DFT results

anatase titania, under an applied pressure of 10 GPa | PBEsol (remark: doubtful: it includes the strain energy of another functional's geometry) | relative enthalpy ΔH vs. the P21/c polymorph: 89.16 meV/atom